When a defect pair of an O interstitial and H at an interstitial site in cubic yttrium sesquioxide [No. 206] (charge -1, C1 symmetry, local vibrational mode: the 3rd highest of 5, a bend or wag of H across its bond to O) is calculated with RPBE at r²SCAN's lattice, the harmonic wavenumber is 786 cm-1.
When an ordered monolayer of the phosphonic acid C10H6F17O3P (R-PO(OH)2 → RPO3H* + ½ H2, R = 1H,1H,2H,2H-perfluorodecyl) on adsorbate-free NiAl(110) (molecular coverage 2.47 nm⁻², 2 per periodic cell) is calculated with BEEF-vdW on rev-vdW-DF2 geometries (remark: not checked against measurements), the reaction energy per molecule (from the uncoated surface and the gas, negative if favourable) is -2.74 eV and the work function of the uncoated surface is 4.88 eV.
We ran GGA-PBEsol on the band of the Ge-H stretch of GeH bonded to three Si (2 modes per cell) at the reacting site before the step H* + H* → H2(g) (at two neighbouring top atoms (Ge-H and Ge-H)) on H-covered Si(111) surface (simulation cell of 1.2 nm²) (remark: not checked against measurements) and found that its infrared intensity (per cell, field normal to the surface) is 37 km/mol.
When an O atom (bonded to 2 Ga and 1 Zn; 2.63 Å from the defect) at an O vacancy with one H 2.1 Å away (charge -1; as H on metal; the missing O was bonded to 1 In, 1 Ga and 1 Zn; the metals nearest to the vacant site are Zn at 1.5 Å, Ga at 1.6 Å, In at 2.4 Å, Ga at 3.1 Å and Zn at 3.3 Å) in amorphous In-Ga-Zn oxide (In:Ga:Zn = 1:3:2) is calculated with r²SCAN (remark: not checked against measurements; a learned potential made the glass; the structure isn't a minimum in HSE06; metals trap two of the electrons, and in HSE06 such forms are almost never as stable as charge +1; without the cell's charged background, about 0.2 eV higher per unit of positive charge; with the core hole its sign may differ), the initial-state O 1s binding-energy shift (relative to its element's mean in the defect-free film) is -0.47 eV and the initial-state O 1s binding-energy shift (relative to the same atom without the defect) is -0.20 eV.
When cyclo[CCHCHCHCHCH] adsorbed on Ru/Si-terminated CsCl-type RuSi(110) precovered with 14.4 Si per nm² (A = 0.97 nm²) is calculated with rev-vdW-DF2 (remark: the surface itself rearranges), the net Bader charge on the adsorbate is -0.68 e, the work function change on adsorption is -0.24 eV and the highest harmonic wavenumber of the adsorbate is 3098 cm-1.
We ran HISS on missing oxygen atom in amorphous In-Ga-Zn oxide with In, Ga and Zn in the atomic ratio 2:1:2 (Fermi energy at E$_{C}$, chemical potential set by ½O$_{2}$) (remark: a learned potential made the glass; not checked against measurements) and found that its standard deviation over samples of the formation energy at the most stable site (charge +2) is 0.19 eV.
We ran r²SCAN on a Zn atom (bonded to 5 O; to 4 O without the defect; 2.51 Å from the defect) at an O vacancy holding two H (charge +2; as one H on metal and a hydroxyl; the missing O was bonded to 2 Ga and 1 Zn; nearest metals Ga at 1.8 Å, Ga at 1.9 Å, Zn at 2.6 Å, Zn at 3.2 Å and Ga at 3.4 Å) in a-In–Ga–Zn–O with cation ratio In:Ga:Zn = 1:3:6 (remark: such values missed their lab check; a learned potential made the glass) and found that its quadrupole coupling C_Q of ⁶⁷Zn is 10.0 MHz and its field-gradient asymmetry η is 0.17.
We ran PBEsol ΔSCF on r²SCAN+rVV10 geometries on a surface O atom (bonded to 2 La, and to Hf of the adsorbate; 0.2 Å below the adsorbate-free surface's top heavy atom) beside the adsorbed product of the step O-Hf(NMe2)3* + H2O → O-Hf(NMe2)2(OH)* + HNMe2 (earlier: Hf(NMe2)4 binds at O-H and loses NMe2 as HNMe2) on hydroxylated h-La$_{2}$O$_{3}$(0001) with 10.0 OH nm⁻² (adsorbed at an areal density of 0.83/nm²) (remark: its lab check passed, but had no case like this; one of several forms of this termination; the surface is metastable, as it has a lower form; the product may have lower forms; a little less sure, as it converged slowly) and found that its core-level O 1s binding energy (from the vacuum level of the adsorbate-free surface, calibrated to one measured line) is 532.60 eV.
When the reaction CH3* + H* → CH4(g) (recombinative desorption) at two bonded surface atoms (Ga-CH3 and N-H) on otherwise clean GaN(10-10), strained by +1.5% in its plane (1.35 nm² cell) is calculated with transition-state theory on RPBE//r²SCAN+rVV10 (remark: r2SCAN+rVV10 missed its lab check on barriers), the log10 of the rate constant of crossing the barrier in s⁻¹ (700 °C) is 1.8, the log10 of the rate constant of crossing the barrier in s⁻¹ (900 °C) is 3.8 and the log10 of the rate constant of crossing the barrier in s⁻¹ (1100 °C) is 5.2.
We ran RPBE//rev-vdW-DF2 on the reaction AlH(N(CH3)3)* → AlH* + N(CH3)3* on Al/Cu-terminated η2-CuAl(001) (axes b < c < a) and found that its activation barrier from the adsorbed reactant is 0.63 eV.
When a-In–Ga–Zn–O with cation ratio In:Ga:Zn = 2:1:3 (undefected host, quenched structure no. 7) is calculated with r²SCAN ΔSCF (remark: such values missed their lab check; a learned potential made the glass), the change in the mean binding-energy difference O 1s less In 3d (relative to crystalline In2O3) is 0.03 eV, the change in the mean binding-energy difference O 1s less Ga 2p (relative to crystalline β-Ga2O3) is -0.22 eV and the change in the mean binding-energy difference O 1s less Zn 2p (relative to crystalline ZnO) is -0.33 eV.
We ran HISS on an O vacancy near the interface of a HfO$_{2}$ and SiO$_{2}$ bilayer on Si(001), HfO$_{2}$ outermost (site bound to 3 Hf in a-HfO$_{2}$, 1.6 Å away from interface 2, the first between SiO$_{2}$ and HfO$_{2}$) (remark: one site in one model; one charge is only metastable; the defect moves or rebonds away from this site; the same calculation in HSE06 missed its lab check) and found that its transition level above valence band of Si (+1/0) is 1.57 eV.
We ran HSE on an Os-for-Zr substitution in monoclinic zirconium(IV) oxide (charge +3, spin 1/2, about C1 symmetry, nucleus: Zr with 7 O at 2.04 to 2.30 Å, 3.48 Å from the atom with the most spin) and found that its net spin on the atom (in its Voronoi cell) is 0.005 electrons, its net s spin on the atom (in its PAW sphere) is 0.002 electrons, its net p spin on the atom (in its PAW sphere) is 0.001 electrons and its net d spin on the atom (in its PAW sphere) is 0.002 electrons.
We ran rev-vdW-DF2 on the elementary step N$_{2}$H$_{4}$* → NH$_{2}$NH* + H* on EtCp-covered Rh(211) (1.7 EtCp nm⁻²) (A = 1.78 nm²) (remark: this method missed its lab check on clean surfaces' barriers) and found that its activation barrier from the adsorbed reactant is 0.66 eV and its reverse activation barrier from the separately adsorbed products is 1.04 eV.
We ran r²SCAN+rVV10 on a 4-atom In cluster on Mo(110), with half a layer of O in threefold hollows (2×1) (lowest heaped or upright form) and found that its shortest In-In distance within the cluster is 3.10 Å, its shortest distance to a surface O atom is 2.38 Å, its net Bader charge on the cluster is 1.24 e, its net Hirshfeld spin moment on the cluster is 0.0 μB and its adhesion energy against the free cluster frozen in this shape (positive if bound) is 6.12 eV.
When the reaction Hf-O + HCl → Hf-Cl + H-O of one molecule with one Hf-O bond in amorphous Hf2Si2O5N2 (at one 1.96 Å bond picked for a low product, with the attacked Hf bonded to 6 O, and the leaving O to 2 Hf at an angle of 147° to the bond, before the molecule comes) is calculated with r²SCAN+rVV10 (remark: a learned potential made the glass), the Bader charge of the attacked Hf is 2.64 e and the Bader charge of the leaving O is -1.21 e.
We ran r²SCAN on an O atom (bonded to 2 In and 1 Ga; 3.49 Å from the defect) at an O vacancy (charge 0; the missing O was bonded to 1 In, 1 Ga and 2 Zn; nearest metals Ga at 1.6 Å, In at 1.6 Å, Zn at 2.7 Å, Zn at 2.9 Å and Ga at 3.1 Å) in amorphous In-Ga-Zn oxide (In:Ga:Zn = 1:1:2) (remark: not checked against measurements; a learned potential made the glass; with the core hole its sign may differ) and found that its initial-state O 1s binding-energy shift (relative to its element's mean in the defect-free film) is -0.07 eV and its initial-state O 1s binding-energy shift (relative to the same atom without the defect) is -0.08 eV.
When rhodium impurity atoms dissolved in hafnium(IV) carbide [No. 225] (chemical potentials bounded by the elemental phases or spontaneous vacancy formation, competing compounds not considered) is calculated with RPBE on r²SCAN geometries (remark: the same calculation in r2SCAN missed its lab check; this route is in doubt), the equilibrium activation energy of diffusion by Hf vacancies, from its most stable site (Hf-rich) is 10.48 eV and the equilibrium activation energy of diffusion by Hf vacancies, from its most stable site (C-rich) is 9.36 eV.
We ran r²SCAN+rVV10 on r²SCAN geometries on cleavage on the (10-11) plane of Al2O3 [R-3c] (corundum-type structure, with a stepped cut in a cell of 5.13 × 8.46 Å at 95°) (remark: not checked against measurements) and found that its relaxed work of separation (both faces together, for the lowest structure found in r2SCAN) is 5.19 J/m².
When an O-for-S substitution in cubic zinc monosulfide (atoms exchanged with reservoirs of the pure elements) is calculated with rev-vdW-DF2 with HSE06 band edges (remark: not checked against measurements), the formation energy with Fermi level in mid gap is -0.85 eV and the most stable charge with Fermi level in mid gap is 0.00 e.
When SiH$_{3}$ on Co/Si-terminated CoSi(100) with preadsorbed acac (2.6 nm⁻²) (1.56 nm² cell, acac: acetylacetonate) is calculated with RPBE//rev-vdW-DF2 (remark: the same calculation in rev-vdW-DF2 missed its lab check on clean surfaces), the formation energy (against SiH4(g) and H2(g)) is 0.22 eV.
When β-Si3N4(0001) with 6.0 OH and 6.0 NH per nm², after adsorbing 2.7 HCl per nm² (1.50 nm² cell) is calculated with HSE06//r²SCAN+rVV10 (remark: a rebuilt layer, which a real surface needn't reach; the starting surface has a lower form), the highest occupied level of the slab's upper half (relative to vacuum) is -6.46 eV and the lowest unoccupied level of the slab's upper half (relative to vacuum) is -1.10 eV.
We ran binary-encounter-Bethe (BEB) theory on G0W0 levels//ωB97X-D3(BJ) on gaseous BH3(NHMe2) (name: (dimethylamine)trihydridoboron) (remark: not checked against measurements) and found that its electron energy at the peak of the ionization cross section is 72 eV.
We ran HSEsol on a defect pair of a Sc-for-Hf substitution and a F-for-O substitution in m-hafnium(IV) oxide (energetically preferred configuration in each charge state) (remark: not checked against measurements) and found that its lowest principal value of the elastic dipole (positive if it expands the crystal) (charge 0) is -2.7 eV, its middle principal value of the elastic dipole (positive if it expands the crystal) (charge 0) is 0.4 eV and its highest principal value of the elastic dipole (positive if it expands the crystal) (charge 0) is 2.0 eV.
We ran r²SCAN on a Zn atom (bonded to 4 O; 2.82 Å from the defect) at interstitial H (charge +1; as a hydroxyl; nearest metals Zn at 2.4 Å, Zn at 2.4 Å, Zn at 2.5 Å, Zn at 2.8 Å and Zn at 2.8 Å) in a-InZnO (In:Zn = 1:5) (remark: such values missed their lab check; a learned potential made the glass) and found that its quadrupole coupling C_Q of ⁶⁷Zn is -16.4 MHz and its field-gradient asymmetry η is 0.70.
We ran PBE0-D3(BJ)//ωB97X-D3(BJ) on the reactant complex of the gas-phase ligand exchange Ti(CH3)2Cp2 + AlCl3 → Ti(CH3)2CpCl + AlCpCl2 (S = 0) (remark: not checked against measurements) and found that its enthalpy at 298 K relative to the separated reactants is -102.5 kJ/mol.
We ran ωB97M-V/SMD//B3LYP-D4 on aqueous-phase scission of the gallium–nitrogen bond in GaF$_{2}$(H$_{2}$O)-NHGa(OH)$_{2}$(H$_{2}$O) (a molecular model for GaN) by the HF$_{2}$⁻ ion (plus 3 explicit H2O, etchant conc. 1 M, route beginning with attachment of the incoming group to the metal) (remark: this method missed its lab check; no saddle was found, so a constrained structure stands in for it; includes the metal's uptake of water; the metal may hold too few waters; forms with a further bridge, which can be much lower, were left out) and found that its electronic energy of the third transition state relative to the separated reactants (Ga-N breaks) is -55.6 kJ/mol.
When a Ga atom (neighbours O at 1.90, 1.90, 1.90 and 2.14 Å; H at 1.68 Å; nearest metal Zn at 2.85 Å; 1.68 Å from the defect) at interstitial H (charge -1; as H on metal; nearest metals Ga at 1.7 Å, Zn at 1.9 Å, Zn at 2.6 Å, Ga at 3.1 Å and Ga at 3.3 Å) in a-In–Ga–Zn–O with cation ratio In:Ga:Zn = 1:4:1 is calculated with r²SCAN (remark: such values missed their lab check; a learned potential made the glass; usually not the lowest form at this charge), the quadrupole coupling C_Q of ⁷¹Ga is 18.1 MHz and the field-gradient asymmetry η is 0.80.
When Co replacing Cu at the coincidence interface between the Al-terminated (001) face of θ-phase CuAl$_{2}$ and a graphene bilayer (lowest-energy configuration, one solute atom per 1.08 nm² of interface, 3:20 surface-cell coincidence, in-plane rotation of 15°, in-plane strains of 3.5% and -0.4% in the graphene) is calculated with r²SCAN+rVV10 (remark: an idealized interface, with no sites tried inside the graphene), the shortest Co-Al distance from the solute is 2.37 Å, the shortest Co-Cu distance from the solute is 2.41 Å and the Voronoi volume of the Co solute is 11.8 Å³.
We ran GGA-PBEsol on Co [P63/mmc] (under a constant hydrostatic pressure of 8 GPa, in shear on (0001) along [1-100], other stresses relaxed, stress and strain counted from the hydrostatic state) and found that its strain enthalpy (at 1.4% shear strain) is 0.7 meV/atom, its strain enthalpy (at 3.5% shear strain) is 4.7 meV/atom, its strain enthalpy (at 7% shear strain) is 18.2 meV/atom, its strain enthalpy (at 8.8% shear strain) is 27.4 meV/atom, its strain enthalpy (at 9.6% shear strain) is 31.8 meV/atom and its strain enthalpy (at 10.5% shear strain) is 37.2 meV/atom.
When an O atom (bonded to 3 Ga; 1.52 Å from the defect) at an O vacancy (charge +2; the missing O was bonded to 1 In and 2 Ga; nearest metals Ga at 1.7 Å, Ga at 1.8 Å, In at 2.1 Å, Ga at 2.9 Å and Ga at 3.2 Å) in a-InGaO (In:Ga = 1:1) is calculated with r²SCAN (remark: such values missed their lab check; a learned potential made the glass; includes a lasting rearrangement of the glass), the quadrupole coupling C_Q of ¹⁷O is 4.58 MHz and the field-gradient asymmetry η is 0.43.
When Ge–O bond cleavage in Ge(OH)F$_{2}$-OSiH$_{3}$ (a cluster model of SiGe oxide) by aqueous OH⁻ (plus 3 explicit H2O, etchant conc. 1 M, proceeding associatively on a path other than the lowest found) is calculated with LC-ωPBE-D3(BJ)/SMD//B3LYP-D4 (remark: this method missed its lab check), the Gibbs energy barrier at 25 °C (largest rise from the reactants or any minimum reached first) is 55.0 kJ/mol.